DFT results

r²SCAN+rVV10 run on single In atom on freestanding 1H-MoSe2 monolayer with one Se vacancy in the top Se layer, where the adatom comes to rest after approaching the upper face finished: Bader partial charge of indium = 0.46 e, site-projected moment of In (Hirshfeld scheme) = 0.03 Bohr magnetons, net spin moment = 1 Bohr magnetons, shortest In-Mo distance = 3.34 Å
r²SCAN on r²SCAN+rVV10 geometries run on hydroxylated α-Al2O3(0001) (15.3 bridging OH/nm²), In atom (bonded to 3 C, and to O of the surface) of intact adsorbed InEt3, adsorption density 0.73 nm⁻² finished: ground-state Bader charge of In = 1.24 e, In Bader charge (core-hole state, incl. hole charge) = 1.58 e, adsorbate Bader electron gain in the core-hole state (overstates charge transfer) = 0.13
r2SCAN run on IGZO in P2/m, complex formed by a missing In atom and an Al substitutional on Ga, Ga and Zn ordered in rows, charge -3, on the In site with 6 O at 2.15 to 2.21 Å, atom: In with 6 O at 2.06 to 2.34 Å, 3.2 Å from the defect finished: ground-state Bader charge of In = 1.93 e, shift in the QTAIM atomic charge of In from its value in the defect-free crystal = -0.01 e
r²SCAN on r²SCAN+rVV10 geometries run on β-Si3N4(0001) slab terminated by 6.0 NH2 and 6.0 NH per square nanometer of surface, In atom (in C2H6In; bonded to 2 C, and to 2 N of the surface) of the adsorbed product of the step N-H* + InMe3 → N-InMe2* + CH4, adsorption density 0.67 nm⁻² (remark: the product may have lower forms) finished: ground-state Bader charge of In = 1.44 e, In Bader charge (core-hole state, incl. hole charge) = 1.80 e, adsorbate Bader electron gain in the core-hole state (overstates charge transfer) = 0.32